First-principles data

Formula & Symmetry & Case & Theory & Lowest optical phonon at the zone centre (negative if imaginary) [cm⁻¹] \\
\hline
ordered PtSe$_{1.5}$Te$_{0.5}$ & No. 156 & at p = 2 GPa & rVV10 & 40.43 \\
MgCdZnO3 & P-3m1 & - & DFT-PBEsol & 57.42 \\
VTi$_2$SiC$_4$ & No. 156 & -1.5% axial strain along [11$\bar{2}$0] at fixed cross-section & DFT (r2SCAN) & 88.01 \\
FeCo$_2$AlC & No. 123 & biaxially strained by +2% in the (100) plane & DFT (r2SCAN) & 83.49 \\
Cd4Zn3S5Te2 & R3m & -1% biaxial strain in the (0001) plane & DFT (r2SCAN) & 16.88 \\
Zn$_4$SeS$_2$Te & No. 8 & +1.2% [100] uniaxial strain & Stillinger-Weber (force field) & 84.15 \\
Cs$_4$Au$_2$SbAs & No. 38 & - & PET-OMat-S (machine-learned potential) & 23.64 \\
magnetite (Fe$_3$O$_4$) & No. 227 & at p = 20 GPa & CHGNet 0.3.0 (machine-learned potential) & -749.8 \\